DFT results

When PdAu2Sn2Sb2 (space group C2/m, monoclinic) is calculated with r2SCAN, the atomic volume is 23.3 Å³/atom.

We ran PBEsol on BaAg3Sn (space group I4mm) and found that its atomic volume is 25.1 Å³/atom.